Computed values

gaseous LaHEt2 (name: diethylhydridolanthanum) was studied in ωB97M-V//ωB97X-D3(BJ) (remark: not checked against measurements), where its vertical ionization energy equals 7.88 eV, its adiabatic ionization energy (the cation is rearranged) equals 6.92 eV, its vertical electron affinity equals 0.06 eV, its adiabatic electron affinity equals 0.31 eV and its anion vertical detachment energy equals 0.51 eV.
gaseous Sn(NH2) (name: amidotin) was studied in B2GP-PLYP-D3(BJ)//ωB97X-D3(BJ) (remark: not checked against measurements), where its vertical ionization energy equals 6.58 eV, its adiabatic ionization energy equals 6.56 eV, its vertical electron affinity equals 0.32 eV, its adiabatic electron affinity equals 0.51 eV and its anion vertical detachment energy equals 0.71 eV.
gaseous W(tBu)Cl5 (name: (tert-butyl)pentachlorotungsten) was studied in ωB97M-V//ωB97X-D3(BJ) (remark: not checked against measurements), where its vertical ionization energy equals 9.50 eV, its adiabatic ionization energy (the cation is rearranged) equals 6.59 eV and its vertical electron affinity equals 3.60 eV.
gaseous CF3NO (name: trifluoronitrosomethane) was studied in CCSD(T)//ωB97X-D3(BJ), where its vertical ionization energy equals 10.97 eV, its adiabatic ionization energy equals 10.09 eV and its adiabatic electron affinity equals 1.65 eV.
Within ωB97M-V//ωB97X-D3(BJ), gaseous Ni(MeCp)2 (name: bis(methylcyclopentadienyl)nickel) is found to have a vertical ionization energy of 6.63 eV and an adiabatic ionization energy of 6.29 eV.
Within CCSD(T)//ωB97X-D3(BJ), gaseous CF2I (name: difluoroiodomethyl radical) (remark: not checked against measurements) is found to have a vertical ionization energy of 9.10 eV, a vertical electron affinity of 0.96 eV, an adiabatic electron affinity of 2.49 eV and an anion vertical detachment energy of 3.26 eV.
gaseous InMe3(OMe2) (name: (dimethyl ether)trimethylindium) was studied in B2GP-PLYP-D3(BJ)//ωB97X-D3(BJ) (remark: not checked against measurements), where its vertical ionization energy equals 8.42 eV and its adiabatic ionization energy equals 7.33 eV.
Within ωB97M-V//ωB97X-D3(BJ), gaseous Ru(chd)(CO)3 (name: tricarbonyl(1,3-cyclohexadiene)ruthenium) (remark: not checked against measurements) is found to have a vertical ionization energy of 8.09 eV, an adiabatic ionization energy of 7.36 eV, an adiabatic electron affinity (the anion is rearranged) of 0.29 eV and an anion vertical detachment energy (the anion is rearranged) of 2.11 eV.